Computed values

PBEsol (partly with r2SCAN force constants) + T-matrix and Boltzmann transport run on 4H-SiC, Nb_Si, 4H, Si(k) site, charge state -1, 2 unpaired electrons, free-carrier scattering neglected, defect concentration 1 × 10²⁰ cm⁻³ (remark: the same calculation in r2SCAN missed its lab check on dopants that give free carriers; leaves out scattering by the defect's spin or reorientation; rough, as its electronic state depends on the k-points; sensitive to a small gap between the defect's levels) finished: avg. phonon-defect scattering rate (ΔM only, f = 2 THz) = 0.54 ns⁻¹, avg. phonon-defect scattering rate (ΔM only, f = 3 THz) = 3.8 ns⁻¹, avg. phonon-defect scattering rate (ΔM only, f = 4 THz) = 21 ns⁻¹, avg. phonon-defect scattering rate (ΔM only, f = 6 THz) = 290 ns⁻¹, avg. phonon-defect scattering rate (ΔM only, f = 8 THz) = 77 ns⁻¹, avg. phonon-defect scattering rate (ΔM only, f = 12 THz) = 58 ns⁻¹
DFT-r2SCAN run on Ir (Fm-3m), (111) cleavage through a layer of substitutional Mo on Ir sites, Γ_Mo = 3.91 nm⁻² (1 per 4 primitive 2D cells), cell charge q = 0, cleaved between atomic planes spaced by 2.22 Å (remark: not checked against measurements) finished: relaxed work of separation W_sep (both surfaces combined) = 5.26 J m-2
PBEsol on r2SCAN+rVV10 geometries run on ferroelectric o-phase (Pca21) Hf0.5Zr0.5O2 (001) layer between two grounded W (110) contacts, abrupt single-domain model, ordered alloy of 8 cation layers, bcc W coherently strained to the film, cubic fluorite as the polarization reference, 1/2 ML of F added at the top interface (1 ML = one per outermost cation) (remark: not checked against measurements) finished: ferroelectric modulation of the two-interface mean electron barrier (P↑ minus P↓) = 0.17 eV
r2SCAN ΔSCF on HSE06 geometries run on interface model of monoclinic HfO2(001) on a-SiO2, Hf atom (bonded to 7 O at 2.00 to 2.80 Å; 4.0 Å from the defect's centre; 1.5 Å into the monoclinic HfO2 from the interface) at an O vacancy with added N (charge +3; 0.6 Å into the amorphous SiO2 from the interface) in a stack (remark: atoms' shifts narrowly missed their lab check; one small model of the interface; includes a wider rearrangement of the stack; atoms move off their sites; the atoms were relaxed in a higher electronic state; the frozen core made Hf's shifts 21% too large in test molecules) finished: XPS binding-energy shift of Hf 4f from the same atom's defect-free value = 0.89 eV